Calculated properties

MAX-phase V₂CGe, pressure: 6 GPa by DFT-HSE06 → D(E) averaged from about 0.2 eV below to about 0.2 eV above E_F 0.344 states/eV per atom
rhombohedral BiGaF₆ (R-3, #148) by DFT-PBEsol → lowest zone-center optical phonon frequency (negative if imaginary) 100.8 cm-1, average ε_∞ 2.651, orientationally averaged refractive index in the long-wavelength limit 1.628, birefringence Δn (n_e − n_o) 0.017
trigonal MgZn₂F₆ (P-31m, #162), pressure: 16 GPa by DFT-r2SCAN → ε(0) 6.8
orthorhombic YTaN₂O (Pmc2₁, #26) by DFT-r2SCAN (remark: without LO-TO splitting) → highest-frequency Γ mode without LO–TO splitting 933 cm-1
trigonal Sn₃Ge₈Pb (P3m1, #156) by DFT-PBEsol (remark: without LO-TO splitting) → highest-frequency Γ mode without LO–TO splitting 254 cm-1
SbAsSSe2 (C2/m) by r2SCAN+D3(BJ) → ΔH_f -0.20 eV atom⁻¹
rhombohedral VGaF₆ (R-3, #148), (0001) plane strained biaxially by +2.25%, remaining dimensions unchanged by MS2 → largest local magnetic moment (spin contribution) 1.817 μB
rhombohedral Sr₆Ca₂N₄Se (R3m, #160), -0.8% biaxial strain parallel to (0001) by DFT-PBEsol → lowest zone-center optical phonon frequency (negative if imaginary) 55.01 cm-1